First-principles data

With rMS-RPBEl, we obtain for a Hg-on-Ga substitution in Ti4GaSiC2 (P-6m2, #187) (sublattice concentration 1/4) (remark: doubtful: it includes the strain energy of another functional's geometry) a substitution energy of 0.73 eV.
Calculations on an In-on-Ga substitution in Nb2GaC (R-3m, #166) (sublattice concentration 1/7) with vdW-DF3-opt2 yield a substitution energy of 0.50 eV.
Calculations on a Sn-on-Sb substitution (site 4 of 6) in BiInSb6Te12 (P1, #1) (sublattice concentration 1/12) with rVV10 yield a substitution energy of -0.19 eV.
With HSE06, we obtain for Na substituting for Ni in Ni2In3 (P-3m1) (1 in 12) a substitution energy of 1.81 eV.
With r²SCAN, we obtain for a Ta-on-Nb substitution (site 2 of 2) in Ti2Si3Nb2C7 (Cm, #8) (sublattice concentration 1/6) a substitution energy of -0.19 eV.
With optPBE-vdW, we obtain for an Au-on-Zn substitution in Zr4ZnInC2 (P-6m2, #187) (sublattice concentration 1/4) (remark: doubtful: it includes the strain energy of another functional's geometry) a substitution energy of -0.70 eV.
With r²SCAN, we obtain for an Au-on-Ir substitution in Mg4IrZn (I4/m, #87) (sublattice concentration 1/10) (remark: doubtful) a substitution energy of 0.04 eV.
Calculations on a S-on-N substitution in Al4NPAs2 (Pmm2, #25) (sublattice concentration 1/4) with HSE06 (remark: doubtful: it includes the strain energy of another functional's geometry) yield a substitution energy of -0.61 eV.
Calculations on a P-on-C substitution in Ta4GaAlC2 (P-6m2, #187) (sublattice concentration 1/8) with r²SCAN (remark: doubtful) yield a substitution energy of 2.46 eV.
With MS1, we obtain for a Ni-on-Cu substitution in stannite-type Cu2HgSiTe4 (sublattice concentration 1/10) (remark: doubtful: it includes the strain energy of another functional's geometry) a substitution energy of 0.57 eV.
With vdW-DF2, we obtain for Pb substituting for Mg in MgRh2Pt (P4/mmm) (1 in 8) (remark: doubtful: it includes the strain energy of another functional's geometry) a substitution energy of 2.90 eV.
Calculations on a Ta-on-Mo substitution in MgMo2Si2 (P4/mbm, #127) (sublattice concentration 1/12) with HSE06 yield a substitution energy of 0.20 eV.
Calculations on a Cl-on-Te substitution in Hf5Te4 (I4/m, #87) (sublattice concentration 1/12) with PBEsol yield a substitution energy of 0.51 eV.
Calculations on Bi substituting for Ge in Zn2GeO4 (R-3) (1 in 6) with r²SCAN yield a substitution energy of 3.93 eV.
Calculations on a Pd-on-Hf substitution in cotunnite HfO2 (Pnma, #62) (sublattice concentration 1/8) with HSE06 yield a substitution energy of 10.94 eV.
Calculations on an Al-on-Ge substitution in YPdZnGe2 (I-4m2, #119) (sublattice concentration 1/10) with SevenNet-l3i5 (machine-learned potential) yield a substitution energy of -0.16 eV.
With PBEsol, we obtain for a Cd-on-Ta substitution in B-Ta2O5 (sublattice concentration 1/8) a substitution energy of 12.15 eV.
Calculations on a Te-on-O substitution in B4 ZnO (sublattice concentration 1/24) with PBEsol yield a substitution energy of 4.23 eV.
With PET-OMat-S (machine-learned potential), we obtain for a Ta-on-W substitution in WAl5 (P6322, #182) (sublattice concentration 1/6) a substitution energy of -0.18 eV.
With r2SCAN+D3(BJ), we obtain for a Bi-on-Sb substitution (next to 4 In) in In4AlAs3Sb2 (R3m, #160) (sublattice concentration 1/8) a substitution energy of 0.49 eV.
Calculations on a Ru-on-W substitution in WO3 (Pbcn, #60) (sublattice concentration 1/8) with r2SCAN+rVV10 (remark: doubtful: it includes the strain energy of another functional's geometry) yield a substitution energy of 6.59 eV.
With LDA, we obtain for Y substituting for Sc in Sc2S2Se (Immm) (1 in 18) (remark: doubtful: it includes the strain energy of another functional's geometry) a substitution energy of -0.14 eV.
Calculations on an As-on-O substitution in B1 BaO (sublattice concentration 1/16) with SevenNet-l3i5 (machine-learned potential) yield a substitution energy of 5.11 eV.
Calculations on an Au-on-Hf substitution in HfNi2Si2 (I4/mmm, #139) (sublattice concentration 1/5) with MACE-MPA-0 (machine-learned potential) yield a substitution energy of 3.58 eV.
Calculations on P substituting for S in ZrS (P4/nmm) (1 in 16) with MACE-MPA-0 (machine-learned potential) yield a substitution energy of 0.42 eV.
With HSE06, we obtain for an I-on-S substitution (next to 2 Hg, 1 Mg and 1 Zn) in Mg2Hg2ZnS5 (Cm, #8) (sublattice concentration 1/15) (remark: doubtful: it includes the strain energy of another functional's geometry) a substitution energy of 1.54 eV.
With r²SCAN, we obtain for Al substituting for Zn in MnZnTi2O6 (R3) (1 in 4) a substitution energy of -2.07 eV.
With r2SCAN+rVV10, we obtain for Hf substituting for Y in YScO3 (Pnma) (1 in 8) (remark: doubtful: it includes the strain energy of another functional's geometry) a substitution energy of 2.96 eV.
With PBEsol, we obtain for a Cs-on-Ba substitution in Ba2Zn6Sn3 (P31m, #157) (sublattice concentration 1/6) a substitution energy of 1.89 eV.
Calculations on an I-on-Te substitution (site 1 of 2) in NbMo3Se6Te2 (P3m1, #156) (sublattice concentration 1/8) with rVV10 yield a substitution energy of 0.54 eV.
With PBEsol, we obtain for a Mo-on-Zn substitution in kesterite Cu2ZnGeS4 (sublattice concentration 1/4) a substitution energy of 2.19 eV.
Calculations on a La-on-Sr substitution in BaSrZnAl (R3m, #160) (sublattice concentration 1/7) with r2SCAN+SOC yield a substitution energy of 0.02 eV.